Computed values

Task: estimate the a mean-field microkinetic model on rev-vdW-DF2 (worse than guessing on published processes) result for thermal ALD of NbSi2 on Si-terminated NbSi2(10-12) from NbCp(CO)4, then SiH2I2 (doses: 10 Pa for 2 s then 100 Pa for 10 s, with 5 s purges) (remark: this model missed its lab check; the model has no sink for the precursor's carbon, so any that stays limits growth; saturation is unsure, as dense layers rebuild the surface; no growth of NbSi2, with solid SiC favoured; that may be false, as this functional puts deposition too far uphill).
Answer: net Nb deposition per ALD cycle at 400 °C 0.00 atoms/nm² and net Si deposition per ALD cycle at 400 °C 0.00 atoms/nm²